Simulation summary

Calculations on S diffusion in bulk fcc Ir with RPBE (remark: the same calculation in r2SCAN missed its lab check) yield an activation energy including any defect formation of 2.62 eV.
With GGA-PBEsol, we obtain for Ga migration in bulk Rh (remark: the same calculation in r2SCAN missed its lab check) an activation energy including any defect formation of 3.71 eV.
With GGA-PBEsol, we obtain for Ti diffusion along the (11-22)[1-100] symmetric tilt grain boundary in hcp Ru (remark: the same calculation in r2SCAN missed its lab check) an activation energy including any defect formation (along [1-100]) of 4.39 eV, an activation energy including any defect formation (along [11-2-3]) of 3.77 eV, an activation energy in the easiest direction minus the bulk's of -1.56 eV and an activation energy in the easiest direction minus the bulk's, plus the segregation energy of -1.86 eV.